Calculated properties

strontium lanthanum platinum phosphide SrLaPt2P2 (P-3m1) by DFT-r2SCAN => elastic shear modulus 47.3 GPa, elastic modulus 123 GPa, negative ratio of transverse to axial strain 0.30, theoretical density 8.69 g/cm³, bulk modulus (K) 99.9 GPa, universal elastic anisotropy (AU) 0.36
yttrium scandium zinc nitride Y2ScZnN (P4/mmm) by DFT-r2SCAN => ΔEf -1.0 eV per atom